Computed values

Crystal & Space group & Case & Method & Result \\
\hline
In2Ga4P3Sb3 & No. 156 & neutral Vac_In (next to 3 P and 1 Sb), 48-atom cell, from the pure elements & SevenNet-0 (machine-learned potential) & defect formation energy 2.08 eV \\
MgIn2S2Te2 & C2 & - & PET-OMat-S (machine-learned potential) & VRH shear modulus G 14.38 GPa; Hill-averaged Young's modulus 34.78 GPa; highest Γ-point phonon frequency of the simulation cell 303.6 1/cm; Hill-averaged Poisson ratio 0.209; polycrystalline longitudinal elastic wave velocity vl 3.013 km s⁻¹; transverse elastic wave velocity in the polycrystal 1.827 km s⁻¹ \\